NaInP2Se3S3 (P1) was studied in M08-SO, where its computed lowest direct band-gap energy E_dir equals 4.739 eV. Within r2SCAN0, B2NP (Pmn21) ([010] axis strained uniaxially by -2.25%) is found to have a computed lowest direct band-gap energy E_dir of 2.478 eV. sodium antimonite (C2/c) was studied in DD-PBE0, where its computed lowest direct band-gap energy E_dir equals 2.841 eV. Within GGA-PBEsol, CdMg2S3 (Cc) is found to have a computed lowest direct band-gap energy E_dir of 2.447 eV.